Calculated properties

Ba4SrO5 (No. 166) (bands: hse06, direction: fastest, kelvin: 600, field: 100, length: 50) was studied in ensemble Monte Carlo (on r²SCAN's valleys corrected by HSE06) (remark: still rising where the simulation ends), where its maximum drift velocity of electrons at 600 K equals 0.902 10⁷ cm/s.